Computed values

compound; symmetry; case; method; result
NaLi₂MnF₆; P2₁/c, no. 14; -; PBE+U; "lattice constant a 5.366 Å; lattice constant b 5.300 Å; lattice constant c 9.474 Å; β of the conventional cell 120.4 °"
ScBa2Cu3O7; Pmmm; at 8 GPa; GGA-PBEsol; "lattice constant a 3.695 Å; lattice constant b 3.786 Å; lattice constant c 11.11 Å; density 6.645 g/cm³; mean distance to the nearest neighbour 2.024 Å"
Y3Si6N11; P4bm; -; r²SCAN; "lattice constant a 9.898 Å; lattice constant c 4.849 Å; density 4.120 g/cm³; mean distance to the nearest neighbour 1.811 Å; shortest distance from Y to its first shell of neighbours 2.340 Å; longest distance from Y to its first shell of neighbours 2.546 Å"
Mn6SnGeC2; P4/mmm; -4.5% biaxial strain in the (001) plane; GGA-PBEsol; "lattice constant a 3.623 Å; lattice constant c 7.782 Å; density 8.861 g/cm³; mean distance to the nearest neighbour 1.990 Å; shortest distance from Mn to its first shell of neighbours 1.815 Å; longest distance from Mn to its first shell of neighbours 1.958 Å"